{"compound": "FeCoPt2", "space_group": "Fm-3m", "method": "PBE", "remark": "not the ground state", "magnetic moment per atom [μB per atom]": 1.40}
{"compound": "C14 Laves phase NbFe2", "system": "applied [0001]–[1-100] shear of +1.5%", "method": "PBE", "magnetic moment per atom [μB per atom]": 0.74}